Compound	Symmetry	System	Theory	Remark	Energy of formation [eV]
Zr$_{4}$CO	Pnc2	$\mathrm{Va_{Zr}}$ (q = 0) center (next to 1 C and 2 O), 24-atom cell, μ$_{i}$ = μ$_{i}$(pure element)	r²SCAN+SOC	doubtful: it includes the strain energy of another functional's geometry	3.12